When Mo2 Nb1 Re1 S8 in P3m1, No. 156 (-3% biaxial strain in the (0001) plane) is calculated with rev-vdW-DF2, the εzz (z normal to the (0001) plane) is 1.259 %.
We ran DFT (PBEsol) on In2 N5 Sc3 in R3̄m, No. 166 (+3% biaxial strain in the (0001) plane) and found that its εzz (z normal to the (0001) plane) is -1.634 %.
We ran PBE+D3(BJ) on Ni2 S1 Te1 in R3m, No. 160 (-2.4% biaxial strain in the (0001) plane) and found that its εzz (z normal to the (0001) plane) is 3.424 %.
We ran PBE+D3(BJ) on HfZrSe4 in P-3m1 (+1% biaxial strain in the (0001) plane) and found that its εzz (z normal to the (0001) plane) is -0.392 %.